DFT results

formula; system; theory; remark; result
dissociation of adsorbed RhCl(PF3)2 into adsorbed Rh(PF3)2 and Cl on Si-precovered Rh(211) (4.5 Si atoms per nm²); in-plane cell area 1.78 nm²; harmonic transition-state theory on rev-vdW-DF2; "this method missed its lab check on clean surfaces' barriers; a bond is so stretched that an adsorbate may be little more than its pieces; it may split as it lands; the barrier may be far too high, as the path may not begin at the reactant's lowest pose; the barrier may be far too high, as the top wasn't joined to the reactant; no saddle, as the path falls straight to the products; may be too fast, as any rise to the separated fragments isn't counted"; "log10 of the forward rate constant in s⁻¹ (200 °C) 9.4; log10 of the forward rate constant in s⁻¹ (300 °C) 10.0; log10 of the forward rate constant in s⁻¹ (400 °C) 10.3"
Ir(CH2CHCH2)3* → Ir(CH2CHCH2)2* + CH2CHCH2* on Ir(111) precovered with 5.0 O atoms/nm²; in-plane cell area 1.61 nm²; harmonic transition-state theory on r2SCAN+rVV10//rev-vdW-DF2; "the same calculation in rev-vdW-DF2 missed its lab check on clean surfaces' barriers; DFT didn't follow the whole path; may be too fast, as any rise to the separated fragments isn't counted"; "log10 of the forward rate constant in s⁻¹ (200 °C) 10.7; log10 of the forward rate constant in s⁻¹ (300 °C) 11.0; log10 of the forward rate constant in s⁻¹ (400 °C) 11.3"
dissociation of adsorbed RuCl4 into adsorbed RuCl3 and Cl on Al-precovered Ru(0001) (13.8 Al atoms per nm²); in-plane cell area 1.02 nm²; harmonic transition-state theory on RPBE//rev-vdW-DF2; "may be too fast, as any rise to the separated fragments isn't counted; further bonds break past the saddle"; "log10 of the forward rate constant in s⁻¹ (200 °C) 9.3; log10 of the forward rate constant in s⁻¹ (300 °C) 10.0; log10 of the forward rate constant in s⁻¹ (400 °C) 10.5; log10 of the reaction probability per collision from the gas (300 °C) 0.0"
dissociation of adsorbed CH3CH(CH3)OH into adsorbed CH3CH(CH2)OH and H on I-precovered Mo(110) (5.3 I atoms per nm²); in-plane cell area 1.12 nm²; harmonic transition-state theory on rev-vdW-DF2; "this method missed its lab check on clean surfaces' barriers; the barrier may be too high, as the path starts above the reactants' lowest state; may be too fast, as any rise to the separated fragments isn't counted"; "log10 of the forward rate constant in s⁻¹ (200 °C) 1.6; log10 of the forward rate constant in s⁻¹ (300 °C) 3.4; log10 of the forward rate constant in s⁻¹ (400 °C) 4.7; log10 of the reaction probability per collision from the gas (300 °C, if the layer doesn't block it) -7.8"